Calculated properties

| Crystal | Space group | System | Functional | Remark | Result | lab value |
|---|---|---|---|---|---|---|
| CaPd<sub>5</sub> | F-43m | - | mBEEF | - | density of states within about 0.2 eV of the Fermi level 0.645 states/eV per atom | - |
| 15R-SiC | - | under uniaxial strain of +1.6% in the [1-100] direction, other dimensions fixed | MEAM (force field) | - | energy relative to the unstrained cell 3.572 meV/atom; uniaxial stress, positive in tension 6.859 GPa | - |
| Zr<sub>6</sub>InBi | Pm-3 | - | r2SCAN | - | volume 22.8 Å³/atom | - |
| Fe3Al | I4/mmm | -1% biaxial strain in the (001) plane | r2SCAN | - | magnetic moment 1.75 μB/atom | unstrained Fe3Al (Fm-3m): saturation moment per atom = 1.3 μB |
| In<sub>3</sub>PAs<sub>2</sub> | P-3m1 | - | PBEsol | - | bulk modulus 75 GPa | - |
| TaW2Re4 | I4mm | - | SCAN+rVV10 | - | density of states within about 0.2 eV of the Fermi level 0.696 states/eV per atom | - |
| YPd<sub>4</sub>Cu<sub>2</sub>Si | R-3m | -1.5% biaxial strain parallel to (0001) | r2SCAN | - | lattice constant a 4.312 Å; lattice constant c 22.47 Å; density 9.223 g/cm³; mean distance to the nearest neighbour 2.513 Å; shortest distance from Si to its first shell of neighbours 2.337 Å; longest distance from Si to its first shell of neighbours 2.597 Å | - |
| AuPd<sub>4</sub> | I4/mmm | - | PET-MAD-S 1.6 (machine-learned potential) | without LO-TO splitting | highest zone-center phonon 215 cm-1 | - |